Calculated properties

Within ωB97X-D3(BJ), gaseous As(OEt)⁺ (doublet, cation of: ethoxoarsenic) is found to have an As–O interatomic distance of 1.661 Å.